DFT results

r2SCAN run on BaAuGa intermetallic (P6̄m2, No. 187) finished: nearest neighbours (Au–Ga) = 2.66 Å, nearest neighbours (Ba–Au) = 3.52 Å
r2SCAN run on Cu₃AgAl₂ intermetallic (C2/c, No. 15) finished: nearest neighbours (Cu–Cu) = 2.53 Å, nearest neighbours (Ag–Al) = 2.62 Å
r²SCAN+U run on K2MoF6 (P-3m1) finished: nearest neighbours (Mo–F) = 1.96 Å, nearest neighbours (K–F) = 2.76 Å
r2SCAN run on CeIrIn intermetallic (P6̄2m, No. 189) finished: nearest neighbours (Ir–In) = 2.75 Å, nearest neighbours (Ce–Ir) = 3.03 Å
r2SCAN run on MoRh2Pd (Pmmn) finished: nearest neighbours (Mo–Rh) = 2.68 Å, nearest neighbours (Rh–Pd) = 2.69 Å
r²SCAN+rVV10 run on FrLiPo (P4/nmm, No. 129) finished: nearest neighbours (Li–Po) = 2.98 Å, nearest neighbours (Fr–Li) = 3.93 Å
r²SCAN+rVV10 run on USnS4 (C2/m) finished: nearest neighbours (U–S) = 2.47 Å, nearest neighbours (Sn–S) = 2.80 Å
r2SCAN run on Ni₁₂AlSn₃ intermetallic (P4/mmm, No. 123) finished: nearest neighbours (Ni–Al) = 2.48 Å, nearest neighbours (Ni–Ni) = 2.48 Å, nearest neighbours (Ni–Sn) = 2.59 Å